{"formula": "ThCr2Si2-type BaRh2As2", "xc": "DFT (r2SCAN)", "average Bader charge of Ba [e]": 1.29, "average Bader charge of Rh [e]": -0.25, "average Bader charge of As [e]": -0.40}
{"formula": "TiNbGe2As2", "sg": "P4mm", "xc": "DFT (r2SCAN)", "resistivity × MFP, worst axis [×10⁻¹⁶ Ω m²]": 59.5}
{"formula": "zirconium platinum phosphide (ZrPt5P)", "sg": "P4/mmm", "xc": "DFT (r2SCAN)", "mean imaginary dielectric constant ε₂ due to interband transitions at wavelengths of 800 to 2500 nm": 27}
{"formula": "thulium zinc germanide (Tm4Zn5Ge6)", "sg": "Cmc2_1", "xc": "DFT (r2SCAN)", "optical dielectric constant (real part, 633 nm)": 17, "imaginary dielectric function ε_2(633 nm)": 23}